Simulation summary

Q: What does RPBE give for the Heusler Ni2HfGa(110) surface?
A: The DFT-RPBE adsorption energy Ead of molecularly adsorbed NH3 is -0.98 eV.

Q: What does RPBE give for the CrB-type yttrium monosilicide(010) surface (Cmcm)?
A: The DFT-RPBE adsorption energy Ead of molecularly adsorbed NH3 is -0.65 eV.

Q: What does RPBE give for the ordered Ta0.5Nb0.5C(10-14) surface (R-3m)?
A: The DFT-RPBE adsorption energy Ead of molecularly adsorbed NH3 is -0.48 eV.

Q: What does RPBE give for the (010) surface plane of Sr-La-Au compound Sr2LaAu3 (Cmmm)?
A: The DFT-RPBE adsorption energy Ead of molecularly adsorbed NH3 is -0.46 eV.

Task: estimate the RPBE result for the (001) surface of TiNbB2 (Amm2).
Answer: DFT-RPBE adsorption energy Ead of molecularly adsorbed NH3 -0.71 eV

Task: estimate the RPBE result for the (101) surface plane of Sc-Co-Sn compound ScCoSn (Pnma).
Answer: DFT-RPBE adsorption energy Ead of molecularly adsorbed NH3 -0.80 eV

Task: estimate the RPBE result for the (10-12) surface plane of Th-Pb compound Th5Pb3 (P63/mcm).
Answer: DFT-RPBE adsorption energy Ead of molecularly adsorbed NH3 -0.69 eV

Task: estimate the RPBE result for the (110) surface plane of Zr-Fe-Co compound Zr4FeCo (I422).
Answer: DFT-RPBE adsorption energy Ead of molecularly adsorbed NH3 -0.72 eV